Computed values

crystal  symmetry  theory  bulk modulus [GPa]
BaO₇P₂Pd  No. 62  r2SCAN meta-GGA  34